* Sn2Ge2S3Te (space group Pm): rev-vdW-DF2 formation enthalpy -0.38 eV per atom
* PbZn4SeTe4 (space group R3m, No. 160): LAK (remark: doubtful: it includes the strain energy of another functional's geometry) formation enthalpy -0.56 eV per atom
* NaCaLuF6 (space group P3, No. 143): DFT (PBEsol) Hill shear modulus 47.13 GPa, modulus of elasticity (Hill average) 119.9 GPa, elastic stiffness c11 145.7 GPa, elastic stiffness c12 53.91 GPa, elastic stiffness c13 58.85 GPa
* LaPtIn3 (space group I4mm, No. 107), biaxially strained by +2% in the (001) plane: HISS near-Fermi-level density of states (DOS, window half-width ≈ 0.2 eV) 0.359 states/eV per atom, ΔE vs. the undeformed cell 4.262 meV/atom, avg. in-plane stress (+ = tension) 1.288 GPa